DFT results

o-hafnium(IV) oxide (space group Pca2₁), Al–H complex (Al(Hf)–Hᵢ) by r2SCAN => metastable transition level ε(0/-) measured from the VBM 4.84 eV, metastable transition level ε(-/2-) measured from the VBM 2.44 eV